Simulation summary

We ran optB88-vdW on Au_Cu in Ca4 Cu1 (Pm-3m, no. 221) (1 in 8) (remark: doubtful) and found that its density of states within about 0.4 eV of the Fermi level is 1.010 states/eV per atom.
We ran GGA-PBEsol on vanadium on the chromium site (4-fold site) in Cr5 Mg1 Se8 (I-4m2, no. 119) (1 in 10) (remark: doubtful: the average over energy may be far from the value at the Fermi level itself, and can even change the other way) and found that its density of states within about 0.4 eV of the Fermi level is 0.319 states/eV per atom and its spin polarisation near the Fermi level is 94.88 %.